1. amorphous gallium-zinc oxide (5:1 Ga:Zn), Ga atom (neighbours O at 1.84, 1.85, 1.88 and 1.94 Å; nearest metal Ga at 2.69 Å; 4.61 Å from the defect) at an O vacancy (charge +1; the missing O was bonded to 3 Ga; nearest metals Ga at 2.0 Å, Ga at 2.4 Å, Ga at 2.5 Å, Ga at 3.1 Å and Zn at 3.5 Å): HSE06 on r2SCAN geometries (remark: a learned potential made the glass; this form is never the stable one in HSE06) net s spin on the atom (in its PAW sphere) 0.004 electrons, net p spin on the atom (in its PAW sphere) 0.002 electrons, net d spin on the atom (in its PAW sphere) 0.001 electrons
2. Ga2O3 (amorphous), Ga atom (neighbours O at 1.81, 1.87, 1.90, 1.97 and 2.21 Å; nearest metal Ga at 2.81 Å; 4.44 Å from the defect) at an O vacancy (charge +1; the missing O was bonded to 3 Ga; nearest metals Ga at 1.7 Å, Ga at 2.3 Å, Ga at 3.1 Å, Ga at 3.3 Å and Ga at 3.6 Å): HSE06 on r2SCAN geometries (remark: a learned potential made the glass; this form is never the stable one in HSE06) net s spin on the atom (in its PAW sphere) 0.003 electrons, net p spin on the atom (in its PAW sphere) -0.001 electrons, net d spin on the atom (in its PAW sphere) 0.002 electrons
3. InGaZnO4 (amorphous, low density, 5.53 g/cm³), In atom (neighbours O at 2.04, 2.17, 2.28, 2.45 and 2.47 Å; nearest metal Zn at 2.80 Å; 2.12 Å from the defect) with the most spin in its sphere at an O vacancy holding one H (charge 0; as H on metal; the missing O was bonded to 1 In and 2 Zn; nearest metals Zn at 1.3 Å, Zn at 2.1 Å, In at 2.1 Å, Ga at 3.1 Å and Zn at 3.7 Å): r2SCAN (remark: a learned potential made the glass; it may ionize in a larger cell; this form is never the stable one in HSE06) net s spin on the atom (in its PAW sphere) 0.125 electrons, net p spin on the atom (in its PAW sphere) 0.058 electrons, net d spin on the atom (in its PAW sphere) 0.005 electrons
4. amorphous gallium-zinc oxide (1:1 Ga:Zn), O atom (neighbours Ga at 1.83 Å (which has 4 O), Ga at 1.86 Å (4 O), Zn at 2.06 Å (4 O); 2.62 Å from the defect) at interstitial H (charge 0; as H on metal; nearest metals Zn at 1.7 Å, Zn at 2.0 Å, Ga at 3.0 Å, Ga at 3.1 Å and Ga at 3.1 Å): HSE06 on r2SCAN geometries (remark: a learned potential made the glass; this form is never the stable one in HSE06) net s spin on the atom (in its PAW sphere) 0.004 electrons, net p spin on the atom (in its PAW sphere) 0.080 electrons
5. amorphous InGaZnO_x (In/Ga/Zn molar ratio 2/1/3), Zn atom (neighbours O at 1.95, 1.98, 2.01 and 2.06 Å; H at 1.88 Å; nearest metal Zn at 2.87 Å; 1.88 Å from the defect) at interstitial H (charge 0; as H on metal; nearest metals Zn at 1.8 Å, Zn at 1.9 Å, Zn at 2.6 Å, Ga at 2.6 Å and Zn at 3.0 Å): LAK on r2SCAN geometries (remark: a learned potential made the glass; the structure isn't a minimum in HSE06; this form is never the stable one in HSE06) net s spin on the atom (in its PAW sphere) -0.008 electrons, net p spin on the atom (in its PAW sphere) 0.002 electrons, net d spin on the atom (in its PAW sphere) 0.044 electrons
6. amorphous In-Ga-Zn oxide (In:Ga:Zn = 5:1:3), O atom (neighbours Ga at 1.84 Å (which has 3 O), Zn at 2.03 Å (4 O), Zn at 2.11 Å (4 O), In at 2.32 Å (5 O); 2.86 Å from the defect) at an O vacancy (charge +1; the missing O was bonded to 2 In, 1 Ga and 1 Zn; nearest metals Ga at 2.1 Å, In at 2.2 Å, In at 2.5 Å, Zn at 2.5 Å and In at 3.5 Å): LAK on r2SCAN geometries (remark: a learned potential made the glass; the structure isn't a minimum in HSE06; it may ionize in a larger cell; this form is never the stable one in HSE06) net s spin on the atom (in its PAW sphere) 0.007 electrons, net p spin on the atom (in its PAW sphere) 0.053 electrons
7. amorphous gallium-zinc oxide (1:5 Ga:Zn), Zn atom (neighbours O at 1.82, 1.87 and 2.02 Å; nearest metal Ga at 2.86 Å; 2.08 Å from the defect) at an O vacancy holding one H (charge 0; as H on metal; the missing O was bonded to 1 Ga and 3 Zn; nearest metals Ga at 1.7 Å, Zn at 2.1 Å, Zn at 2.1 Å, Zn at 2.5 Å and Ga at 3.2 Å): r2SCAN (remark: a learned potential made the glass; this form is never the stable one in HSE06) net s spin on the atom (in its PAW sphere) -0.002 electrons, net p spin on the atom (in its PAW sphere) 0.009 electrons, net d spin on the atom (in its PAW sphere) 0.014 electrons
8. amorphous InGaZnO_x (In/Ga/Zn molar ratio 4/1/1), H atom (neighbours Zn at 1.67 Å (which has 3 O), In at 2.14 Å (5 O); nearest O at 2.39 and 2.71 Å) at an O vacancy holding one H (charge 0; as H on metal; the missing O was bonded to 3 In and 1 Zn; nearest metals In at 1.9 Å, Ga at 1.9 Å, In at 2.5 Å, In at 3.0 Å and Zn at 3.0 Å): LAK on r2SCAN geometries (remark: a learned potential made the glass; the structure isn't a minimum in HSE06; it may ionize in a larger cell; this form is never the stable one in HSE06) net s spin on the atom (in its PAW sphere) 0.023 electrons
9. amorphous gallium-zinc oxide (1:2 Ga:Zn), O atom (neighbours Zn at 1.91 Å (which has 4 O), Zn at 2.01 Å (3 O), Zn at 2.05 Å (4 O), Zn at 2.19 Å (4 O); 3.65 Å from the defect) at an O vacancy holding one H (charge 0; as H on metal; the missing O was bonded to 2 Ga and 2 Zn; nearest metals Ga at 1.8 Å, Zn at 2.6 Å, Zn at 2.8 Å, Zn at 3.3 Å and Ga at 3.4 Å): HSE06 on r2SCAN geometries (remark: a learned potential made the glass; this form is never the stable one in HSE06) net s spin on the atom (in its PAW sphere) 0.006 electrons, net p spin on the atom (in its PAW sphere) 0.066 electrons
10. amorphous InGaZnO_x (In/Ga/Zn molar ratio 1/3/6), Ga atom (neighbours O at 1.89, 1.90, 1.92 and 1.92 Å; nearest metal Zn at 2.88 Å; 1.65 Å from the defect) at an O vacancy (charge +1; the missing O was bonded to 1 In, 2 Ga and 1 Zn; nearest metals Ga at 1.7 Å, Zn at 1.9 Å, In at 2.5 Å, Ga at 2.7 Å and Ga at 3.0 Å): HSE06 on r2SCAN geometries (remark: a learned potential made the glass; it may ionize in a larger cell; this form is never the stable one in HSE06) net s spin on the atom (in its PAW sphere) 0.025 electrons, net p spin on the atom (in its PAW sphere) 0.019 electrons, net d spin on the atom (in its PAW sphere) 0.008 electrons
11. amorphous indium-gallium oxide (1:1 In:Ga), In atom (neighbours O at 2.12, 2.17, 2.18, 2.22 and 2.58 Å; nearest metal Ga at 3.30 Å; 1.95 Å from the defect) with the most spin in its sphere at an O vacancy (charge +1; the missing O was bonded to 2 In and 1 Ga; nearest metals In at 1.9 Å, In at 2.0 Å, Ga at 2.3 Å, Ga at 3.6 Å and Ga at 3.6 Å): HSE06 on r2SCAN geometries (remark: a learned potential made the glass; this form is never the stable one in HSE06) net s spin on the atom (in its PAW sphere) 0.132 electrons, net p spin on the atom (in its PAW sphere) 0.060 electrons, net d spin on the atom (in its PAW sphere) 0.008 electrons
12. amorphous indium-gallium oxide (1:5 In:Ga), Ga atom (neighbours O at 1.88, 1.89, 1.89, 1.93 and 2.06 Å; nearest metal Ga at 2.97 Å; 4.84 Å from the defect) at an O vacancy (charge +1; the missing O was bonded to 3 Ga; nearest metals Ga at 1.8 Å, Ga at 2.2 Å, Ga at 2.4 Å, Ga at 3.4 Å and Ga at 3.5 Å): LAK on r2SCAN geometries (remark: a learned potential made the glass; this form is never the stable one in HSE06) net s spin on the atom (in its PAW sphere) 0.001 electrons, net p spin on the atom (in its PAW sphere) 0.001 electrons, net d spin on the atom (in its PAW sphere) 0.001 electrons
13. amorphous In-Zn oxide (In:Zn = 1:2), Zn atom (neighbours O at 1.89, 1.95 and 1.99 Å; nearest metal Zn at 2.58 Å; 1.8 Å from the defect) with the most spin in its sphere at an O vacancy (charge +1; the missing O was bonded to 3 In and 2 Zn; nearest metals Zn at 1.8 Å, In at 2.2 Å, In at 2.4 Å, Zn at 2.5 Å and In at 2.7 Å): r2SCAN (remark: a learned potential made the glass; it may ionize in a larger cell; this form is never the stable one in HSE06) net s spin on the atom (in its PAW sphere) 0.046 electrons, net p spin on the atom (in its PAW sphere) 0.049 electrons, net d spin on the atom (in its PAW sphere) 0.001 electrons
14. amorphous InGaZnO_x (In/Ga/Zn molar ratio 1/2/1), Ga atom (neighbours O at 1.82, 1.87, 1.90 and 1.93 Å; nearest metal Zn at 3.20 Å; 2.46 Å from the defect) at interstitial H (charge 0; as H on metal; nearest metals Zn at 1.8 Å, Ga at 2.5 Å, Ga at 2.9 Å, Ga at 3.0 Å and Ga at 3.1 Å): r2SCAN (remark: a learned potential made the glass; this form is never the stable one in HSE06) net s spin on the atom (in its PAW sphere) -0.003 electrons, net p spin on the atom (in its PAW sphere) -0.004 electrons, net d spin on the atom (in its PAW sphere) 0.000 electrons
15. amorphous gallium-zinc oxide (2:1 Ga:Zn), Ga atom (neighbours O at 1.89, 1.89, 1.99, 2.04 and 2.06 Å; nearest metal Ga at 2.82 Å; 2.1 Å from the defect) at an O vacancy holding one H (charge 0; as H on metal; the missing O was bonded to 2 Ga and 2 Zn; nearest metals Ga at 1.9 Å, Zn at 2.1 Å, Ga at 2.1 Å, Zn at 3.2 Å and Ga at 3.2 Å): r2SCAN (remark: a learned potential made the glass; this form is never the stable one in HSE06) net s spin on the atom (in its PAW sphere) 0.004 electrons, net p spin on the atom (in its PAW sphere) 0.004 electrons, net d spin on the atom (in its PAW sphere) 0.002 electrons
16. amorphous In-Ga-Zn oxide (In:Ga:Zn = 5:1:6), Zn atom (neighbours O at 1.93, 1.98, 2.01, 2.22 and 2.37 Å; nearest metal Zn at 3.03 Å; 3.54 Å from the defect) at interstitial H (charge 0; as H on metal; nearest metals Zn at 1.6 Å, Zn at 1.8 Å, Zn at 2.4 Å, Zn at 3.2 Å and Zn at 3.3 Å): r2SCAN (remark: a learned potential made the glass; the structure isn't a minimum in HSE06; this form is never the stable one in HSE06) net s spin on the atom (in its PAW sphere) -0.002 electrons, net p spin on the atom (in its PAW sphere) -0.001 electrons, net d spin on the atom (in its PAW sphere) 0.010 electrons
17. amorphous InGaZnO_x (In/Ga/Zn molar ratio 1/3/2), In atom (neighbours O at 2.11, 2.15, 2.15, 2.19 and 2.25 Å; H at 2.17 Å; nearest metal Ga at 2.99 Å; 2.17 Å from the defect) at interstitial H (charge 0; as H on metal; nearest metals Zn at 1.9 Å, In at 2.2 Å, Ga at 2.2 Å, Ga at 3.1 Å and Ga at 3.3 Å): r2SCAN (remark: a learned potential made the glass; the structure isn't a minimum in HSE06; this form is never the stable one in HSE06) net s spin on the atom (in its PAW sphere) -0.008 electrons, net p spin on the atom (in its PAW sphere) -0.006 electrons, net d spin on the atom (in its PAW sphere) 0.004 electrons
18. amorphous In2O3, O atom (neighbours In at 2.12 Å (which has 5 O), In at 2.15 Å (5 O), In at 2.15 Å (4 O), In at 2.52 Å (6 O); 2.73 Å from the defect) at an O vacancy (charge +1; the missing O was bonded to 3 In; nearest metals In at 1.9 Å, In at 2.0 Å, In at 2.9 Å, In at 3.6 Å and In at 3.7 Å): r2SCAN (remark: a learned potential made the glass; it may ionize in a larger cell; this form is never the stable one in HSE06) net s spin on the atom (in its PAW sphere) 0.007 electrons, net p spin on the atom (in its PAW sphere) 0.039 electrons